Calculations on the band of the Ge-H stretch of GeH2 bonded to two Si (the higher in wavenumber of 2 such; one mode per cell) at the reacting site before the step Cl* + H* → HCl(g) (with one atom from each of two neighbouring top atoms that aren't dimerised (SiH-Cl and GeH-H); each site atom also has an outer H) on otherwise H-covered Si(001)-2×1 (2.4 nm² cell) with DFT-PBEsol yield a harm. freq. of 2074 1/cm. Calculations on the band of the bend of OH bonded to Si (mixed with the Si-O stretch of OH bonded to Si; the higher in wavenumber of 2 such; 4 modes per cell) at the reacting site after the step Hf-O-H* + HfCl4 → Hf-O-HfCl3* + HCl (earlier: HfCl4 binds at O-H and loses Cl as HCl, then H2O replaces the grafted group's Cl with OH, releasing HCl (three times)) on alpha-cristobalite SiO₂ (101) surface carrying 4.9 × 10¹⁴ single silanols/cm² (1.6 nm² surface cell) with r2SCAN+rVV10 (remark: such values missed their lab check in r2SCAN+rVV10; the product may have lower forms) yield an ω_harm (intensity-weighted mean) of 919 1/cm and a harmonic band position after H → D exchange of 720 1/cm. Calculations on a gain peak (mostly the Mo-N stretch of N bonded to Mo and Si) in the infrared difference spectrum (after less before, reacting groups only, field normal to the surface, 20 cm-1 line width) of the step N-MoCl4* + NH3 → N-MoCl3(NH2)* + HCl (earlier: MoCl5 binds at N-H and loses Cl as HCl; one surface proton had also moved) on β-Si3N4(0001) with 6.0 NH2 and 6.0 NH per nm² (1.5 nm² cell) with r2SCAN+rVV10 (remark: such values missed their lab check in r2SCAN+rVV10; the product may have lower forms) yield a harm. freq. of 1074 1/cm.